Simulation summary

Ir5Al [Cmmm], Pt substituting for Ir (PtIr) (site 1 of 3), site fraction 1/30 by HSE12s -> mean density of states in a window of roughly ±0.4 eV centred on EF 0.614 states/eV per atom